With DFT (PBEsol), we obtain for the tetragonal (P42/nmc) phase of HfO2 doped with Er on 18.8% of cation sites, with 4.69% of the O sites vacant for charge compensation (stress-free, one quasi-random Hf26Er6O61 cell) (remark: not checked against measurements; the tetragonal cell is distorted, and is tetragonal only on average; the cell is held, and may deform if free; nearer to cubic than to tetragonal) a mean optical dielectric constant of 4.99.
Calculations on the tetragonal (P42/nmc) phase of Hf0.5Zr0.5O2 doped with Sr on 6.25% of cation sites, with 3.12% of the O sites vacant for charge compensation (clamped to the polar phase's (111) plane at 0% biaxial strain, in its own lowest orientation, one quasi-random Hf15Zr15Sr2O62 cell) with DFT (LDA) (remark: not checked against measurements; the tetragonal cell is distorted, and is tetragonal only on average) yield a mean optical dielectric constant of 5.23.
Calculations on tetragonal (P42/nmc) ZrO2 with Mg on 3.12% of the cation sites and compensating vacancies on 1.56% of the O sites (clamped to the polar phase's (111) plane at +1% biaxial strain, in its own lowest orientation, one quasi-random Zr31MgO63 cell) with r²SCAN+rVV10 (remark: not checked against measurements) yield a mean optical dielectric constant of 5.01.
With DFT (PBEsol), we obtain for polar orthorhombic (Pca21) HfO2 with Ti on 9.38% of the cation sites (stress-free, one quasi-random Hf29Ti3O64 cell) (remark: not checked against measurements) a mean optical dielectric constant of 5.36.
With DFT (PBEsol), we obtain for Ga- and Ta-codoped o-Hf0.5Zr0.5O2 (Pca2₁), Ga at 3.12% and Ta at 3.12% of the cation sublattice (stress-free, one quasi-random Hf15Zr15GaTaO64 cell) (remark: not checked against measurements) a mean optical dielectric constant of 5.35.
Calculations on HfO2:Mg,Ta (6.25 and 12.5 cat%, respectively) in the monoclinic P21/c phase (stress-free, one quasi-random Hf26Ta4Mg2O64 cell) with DFT (PBEsol) (remark: not checked against measurements) yield a mean optical dielectric constant of 5.01.
Calculations on monoclinic (P21/c) HfO2 with Ce on 9.38% of the cation sites (stress-free, one quasi-random Hf29Ce3O64 cell) with DFT (PBEsol) (remark: not checked against measurements) yield a mean optical dielectric constant of 5.18.
Calculations on 6.25 cat.% La + 3.12 cat.% Ce co-doped tetragonal Hf0.5Zr0.5O2 (P42/nmc) with compensating O vacancies on 1.56% of O sites (stress-free, one quasi-random Zr15Hf14La2CeO63 cell) with r²SCAN+rVV10 (remark: not checked against measurements) yield a mean optical dielectric constant of 4.99.
With DFT (PBEsol), we obtain for monoclinic (P21/c) Hf0.5Zr0.5O2 with N on 6.25% of the anion sites and compensating vacancies on 3.12% of the O sites (stress-free, one quasi-random Hf16Zr16O58N4 cell) (remark: not checked against measurements) a mean optical dielectric constant of 5.27.
With DFT (r2SCAN), we obtain for Al:HfO2 (polar Pca2_1, 12.5% cation substitution, adjacent cation planes ⊥ a filled in sequence, compensating vacancies on 3.12% of O sites) (stress-free, Hf28Al4O62 cell) (remark: not checked against measurements; the polar phase is strongly distorted) a mean optical dielectric constant of 4.44.
Calculations on tetragonal (P42/nmc) Hf0.5Zr0.5O2 with Y on 9.38% of the cation sites and P on 9.38% of the cation sites (stress-free, one quasi-random Hf13Zr13Y3P3O64 cell) with DFT (r2SCAN) (remark: not checked against measurements; the tetragonal cell is distorted, and is tetragonal only on average) yield a mean optical dielectric constant of 4.58.
With r²SCAN+rVV10, we obtain for P21/c Hf0.5Zr0.5O2 with 6.25% of the cations replaced by Gd, charge-balanced by O vacancies at 1.56% site concentration (stress-free, one quasi-random Hf15Zr15Gd2O63 cell) (remark: not checked against measurements) a mean optical dielectric constant of 4.65.
Calculations on m-phase Hf0.5Zr0.5O2 (P21/c), W dopant at 6.25% of cation sites, compensating cation vacancies at 3.12% of cation sites (stress-free, one quasi-random Zr15Hf14W2O64 cell) with r²SCAN+rVV10 (remark: not checked against measurements) yield a mean optical dielectric constant of 4.84.
With DFT (PBEsol), we obtain for the tetragonal (P42/nmc) phase of ZrO2 doped with Ba on 3.12% of cation sites, with 1.56% of the O sites vacant for charge compensation (clamped to the polar phase's (001) plane at -2% biaxial strain, in its own lowest orientation, one quasi-random Zr31BaO63 cell) (remark: not checked against measurements) a mean optical dielectric constant of 5.53.
With r²SCAN+rVV10, we obtain for P21/c ZrO2 with 6.25% of the cations replaced by Al, charge-balanced by O vacancies at 1.56% site concentration (stress-free, one quasi-random Zr30Al2O63 cell) (remark: not checked against measurements) a mean optical dielectric constant of 4.75.
Calculations on Pca2_1 Hf0.5Zr0.5O2:(La,Ce) with 12.5% La and 6.25% Ce on the cation sublattice and 3.12% charge-compensating V_O on the O sublattice (stress-free, one quasi-random Hf13Zr13La4Ce2O62 cell) with DFT (LDA) (remark: not checked against measurements; the polar phase is strongly distorted) yield a mean optical dielectric constant of 5.42.
Calculations on polar orthorhombic (Pca21) ZrO2 with 12.5% Ge on the cation sites, the dopants clustered on neighbouring sites (stress-free, Zr28Ge4O64 cell) with DFT (PBEsol) (remark: not checked against measurements) yield a mean optical dielectric constant of 5.42.
Calculations on Si-doped monoclinic ZrO2 (space group P21/c), 6.25% of cation sites, with the dopants filling adjacent cation planes one after another normal to the b axis of the polar phase (stress-free, Zr30Si2O64 cell) with DFT (LDA) (remark: not checked against measurements) yield a mean optical dielectric constant of 5.18.
With DFT (LDA), we obtain for Lu- and Nb-codoped o-HfO2 (Pca2₁), Lu at 12.5% and Nb at 12.5% of the cation sublattice (stress-free, one quasi-random Hf24Lu4Nb4O64 cell) (remark: not checked against measurements) a mean optical dielectric constant of 5.37.
With DFT (PBEsol), we obtain for tetragonal HfO2 (P42/nmc) with cation sites 6.25% occupied by Si and O sites 1.56% vacant, uncompensated (stress-free, one quasi-random Hf30Si2O63 cell) (remark: not checked against measurements; the tetragonal cell is distorted, and is tetragonal only on average) a mean optical dielectric constant of 5.23.
With DFT (r2SCAN), we obtain for the tetragonal (P42/nmc) phase of ZrO2 doped with Sm on 12.5% of cation sites, with 3.12% of the O sites vacant for charge compensation (stress-free, one quasi-random Zr28Sm4O62 cell) (remark: not checked against measurements; the tetragonal cell is distorted, and is tetragonal only on average; the cell is held, and may deform if free) a mean optical dielectric constant of 4.95.
Calculations on polar orthorhombic (Pca21) HfO2 with Sn on 12.5% of the cation sites (stress-free, one quasi-random Hf28Sn4O64 cell) with r²SCAN+rVV10 (remark: not checked against measurements) yield a mean optical dielectric constant of 4.71.
With hybrid DFT (HSE06), we obtain for the tetragonal (P42/nmc) phase of Hf0.5Zr0.5O2 doped with Cd on 3.12% of cation sites, with 1.56% of the O sites vacant for charge compensation (stress-free, one quasi-random Zr16Hf15CdO63 cell) (remark: not checked against measurements) a mean optical dielectric constant of 4.57.
With hybrid DFT (HSE06), we obtain for monoclinic (P21/c) ZrO2 with In on 12.5% of the cation sites and Nb on 12.5% of the cation sites (stress-free, one quasi-random Zr24In4Nb4O64 cell) (remark: not checked against measurements) a mean optical dielectric constant of 4.60.
With DFT (LDA), we obtain for the tetragonal (P42/nmc) phase of ZrO2 doped with Ca on 3.12% of cation sites, with 1.56% of the O sites vacant for charge compensation (clamped to the polar phase's (001) plane at -3% biaxial strain, in its own lowest orientation, one quasi-random Zr31CaO63 cell) (remark: not checked against measurements) a mean optical dielectric constant of 5.52.
Calculations on polar orthorhombic (Pca21) HfO2 with Ca on 3.12% of the cation sites and compensating vacancies on 1.56% of the O sites (stress-free, one quasi-random Hf31CaO63 cell) with hybrid DFT (HSE06) (remark: not checked against measurements) yield a mean optical dielectric constant of 4.36.
Calculations on tetragonal (P42/nmc) Hf0.5Zr0.5O2 with Si on 6.25% of the cation sites (clamped to the polar phase's (001) plane at +1% biaxial strain, in its own lowest orientation, one quasi-random Hf15Zr15Si2O64 cell) with r²SCAN+rVV10 (remark: not checked against measurements; the tetragonal cell is distorted, and is tetragonal only on average) yield a mean optical dielectric constant of 4.74.
Calculations on polar orthorhombic (Pca21) ZrO2 with Sr on 3.12% of the cation sites and compensating vacancies on 1.56% of the O sites (stress-free, one quasi-random Zr31SrO63 cell) with r²SCAN+rVV10 (remark: not checked against measurements) yield a mean optical dielectric constant of 4.99.
Calculations on tetragonal (P42/nmc) Hf0.5Zr0.5O2 with Sc on 6.25% of the cation sites and Ta on 6.25% of the cation sites (stress-free, one quasi-random Hf14Zr14Sc2Ta2O64 cell) with DFT (LDA) (remark: not checked against measurements) yield a mean optical dielectric constant of 5.44.
Calculations on the tetragonal (P42/nmc) phase of HfO2 doped with Dy on 6.25% of cation sites, with 1.56% of the O sites vacant for charge compensation (stress-free, one quasi-random Hf30Dy2O63 cell) with hybrid DFT (HSE06) (remark: not checked against measurements; the tetragonal cell is distorted, and is tetragonal only on average) yield a mean optical dielectric constant of 4.39.
With DFT (LDA), we obtain for ZrO2:Sc,Mo (6.25 and 3.12 cat%, respectively) in the monoclinic P21/c phase (stress-free, one quasi-random Zr29Sc2MoO64 cell) (remark: not checked against measurements) a mean optical dielectric constant of 5.43.
Calculations on tetragonal (P42/nmc) Hf0.5Zr0.5O2 with uncompensated O vacancies on 4.69% of the O sites (stress-free, one quasi-random Hf16Zr16O61 cell) with DFT (PBEsol) (remark: not checked against measurements) yield a mean optical dielectric constant of 6.23.